DFT results

SnSi2 (I-4m2)
functional: DFT (r2SCAN)
volume per atom: 25 Å3/atom

rhombohedral Se1 Sn1 Te3 Zn3 (R3m)
functional: DFT (PBEsol)
volume per atom: 26 Å3/atom